transition-state theory on ωB97M-V//r2SCAN+rVV10 gives the reaction GaCl(g) + H* → GaHCl* (insertion in a surface bond) at a surface N atom on GaN(000-1) with adsorbed H (H on three top atoms in four, 1.05 nm² cell) (remark: not checked against measurements) a log10(rate/s⁻¹) per free site from the gas at 1 Torr, 700 °C of -0.3, a log10(rate/s⁻¹) per free site from the gas at 1 Torr, 900 °C of 0.3, a log10(rate/s⁻¹) per free site from the gas at 1 Torr, 1100 °C of 0.7, a log k (base 10, s⁻¹) referenced to the adsorbed state, T = 700 °C of 2.7, a log k (base 10, s⁻¹) referenced to the adsorbed state, T = 900 °C of 4.5 and a log k (base 10, s⁻¹) referenced to the adsorbed state, T = 1100 °C of 5.7.
transition-state theory on HSE06-D3(BJ)//r2SCAN+rVV10 predicts that the reaction O-BF2* + H2O → O-BF(OH)* + HF (co-reactant's ligand exchange; following O-H* + BF3 → O-BF2* + HF; the grafted B is bonded to one O of the surface) on SiO2(101) (α-cristobalite, 4.9 single silanols/nm²) (1.63 nm² cell) (remark: r2SCAN+rVV10 missed its lab check on barriers; the products lie above the transition state) has a log10(r/s⁻¹) per free site from the gas at 1 Torr and 100 °C of 1.9, a log10(r/s⁻¹) per free site from the gas at 1 Torr and 200 °C of 1.5, a log10(r/s⁻¹) per free site from the gas at 1 Torr and 300 °C of 1.3, a log10(r/s⁻¹) per free site from the gas at 1 Torr and 400 °C of 1.2, a decadic logarithm of the unimolecular rate constant (s⁻¹) for reaction of the adsorbed complex at 100 °C of 2.7 and a decadic logarithm of the unimolecular rate constant (s⁻¹) for reaction of the adsorbed complex at 200 °C of 4.8.
transition-state theory on HSE06-D3(BJ)//r2SCAN+rVV10 with a CCSD(T) cluster correction gives the etch step (*Ge)SiH2Cl + HCl(g) → *GeH + SiH2Cl2(g) (HCl breaking the last Si-Ge back bond) on hydrogen-terminated germanium (111) with one Ge-H bond per top-layer atom (1.25 nm² cell) (remark: r2SCAN+rVV10 missed its lab check on barriers) a log10(r/s⁻¹) for barrier crossing per vacant site from the gas at 1 Torr and 25 °C of -23.3, a log10(r/s⁻¹) for barrier crossing per vacant site from the gas at 1 Torr and 250 °C of -12.2, a log10(r/s⁻¹) for barrier crossing per vacant site from the gas at 1 Torr and 600 °C of -6.2, a decadic logarithm of the barrier-crossing rate constant in s⁻¹ from the adsorbed state at 25 °C of -17.2 and a decadic logarithm of the barrier-crossing rate constant in s⁻¹ from the adsorbed state at 250 °C of -5.0.
transition-state theory on HSE06-D3(BJ)//r2SCAN+rVV10 with a ωB97M-V cluster correction predicts that the reaction BCl3(g) → BCl2* + Cl* (dissociative adsorption) at the two atoms of the upper terrace's last dimer (bare Si and bare Si) on otherwise H-covered Si(001)-(2×1) with SB steps (rebonded) (4.73 nm² cell) (remark: r2SCAN+rVV10 missed its lab check on barriers; a bare dimer is flat rather than buckled in some state; a barrierless path may exist) has a log10(rate/s⁻¹) per free site from the gas at 1 Torr, 400 °C of 4.3, a log10(rate/s⁻¹) per free site from the gas at 1 Torr, 600 °C of 3.9, a log10(rate/s⁻¹) per free site from the gas at 1 Torr, 800 °C of 3.7 and a log10(rate/s⁻¹) per free site from the gas at 1 Torr, 1000 °C of 3.6.
transition-state theory on ωB97M-V//r2SCAN+rVV10 gives the etch step (*N)2(*NH)SiF + HCl(g) → (*N)(*NH)SiClF + *NH (HCl breaking the Si-N back bond (to *N)) on β-Si3N4(0001) with 6.0 NH2 and 6.0 NH per nm² (1.50 nm² cell) (remark: r2SCAN+rVV10 missed its lab check on barriers; a higher saddle may lie on the way; the saddle covers only a later part of the step) a log10(rate/s⁻¹) per free site, from the gas at 1 Torr and 250 °C of -14.0, a log10(rate/s⁻¹) per free site, from the gas at 1 Torr and 600 °C of -7.4, a common logarithm of the elementary-step rate constant in s⁻¹ at 25 °C, referenced to the adsorbed state of -30.3, a common logarithm of the elementary-step rate constant in s⁻¹ at 250 °C, referenced to the adsorbed state of -11.7 and a common logarithm of the elementary-step rate constant in s⁻¹ at 600 °C, referenced to the adsorbed state of -1.8.
transition-state theory on ωB97M-V//r2SCAN+rVV10 gives the reaction C3H8(g) → CH(CH3)2* + H* (dissociative adsorption; CH(CH3)2 goes to the Al atom and H to the N atom) at two bonded surface atoms (bare Al and bare N) on clean (10-10)-oriented AlN surface (1.23 nm² cell) (remark: r2SCAN+rVV10 missed its lab check on barriers) a log10(rate/s⁻¹) per free site from the gas at 1 Torr, 1100 °C of 0.7, a log10(rate/s⁻¹) per free site from the gas at 1 Torr, 1350 °C of 1.0, a log10(rate/s⁻¹) per free site from the gas at 1 Torr, 1600 °C of 1.2, a log k (base 10, s⁻¹) referenced to the adsorbed state, T = 1100 °C of 9.3, a log k (base 10, s⁻¹) referenced to the adsorbed state, T = 1350 °C of 9.8 and a log k (base 10, s⁻¹) referenced to the adsorbed state, T = 1600 °C of 10.2.
transition-state theory on HSE06-D3(BJ)//r2SCAN+rVV10 gives the ligand transfer F* + Zn(C2H5)2 → C2H5* + ZnF(C2H5), which hands C2H5 to a top La atom (originally bonded to 9 F) on (0001) LaF3 (1.33 nm² cell) (remark: r2SCAN+rVV10 missed its lab check on barriers; a lower path may exist; the barrier may be largely the molecule's release from another site; the products lie above the transition state) a log10(rate/s⁻¹) per free site, from the gas at 1 Torr and 150 °C of -10.9, a log10(rate/s⁻¹) per free site, from the gas at 1 Torr and 250 °C of -8.7, a log10(rate/s⁻¹) per free site, from the gas at 1 Torr and 350 °C of -7.2, a common logarithm of the elementary-step rate constant in s⁻¹ at 150 °C, referenced to the adsorbed state of -7.7, a common logarithm of the elementary-step rate constant in s⁻¹ at 250 °C, referenced to the adsorbed state of -3.8 and a common logarithm of the elementary-step rate constant in s⁻¹ at 350 °C, referenced to the adsorbed state of -1.2.
transition-state theory on r2SCAN+rVV10 predicts that the reaction NH3 → NH2* + H* (dissociative adsorption) on bare GaAs(110) surface (1.35 nm² cell) (remark: this method missed its lab check on barriers) has a log10(rate/s⁻¹) per free site from the gas at 1 Torr, 400 °C of -2.3, a log k (base 10, s⁻¹) referenced to the adsorbed state, T = 100 °C of -12.5, a log k (base 10, s⁻¹) referenced to the adsorbed state, T = 200 °C of -7.1, a log k (base 10, s⁻¹) referenced to the adsorbed state, T = 300 °C of -3.5 and a log k (base 10, s⁻¹) referenced to the adsorbed state, T = 400 °C of -1.0.